Calculated properties

bare, unpassivated (110) GaAs, N atom (bonded to 2 H and N) of intact adsorbed N2H4, surface coverage 0.74 nm⁻² / r2SCAN+rVV10 / N-H bond distance 1.02 Å / length of the N–N bond 1.44 Å / height relative to the topmost heavy atom of the surface before adsorption 2.4 Å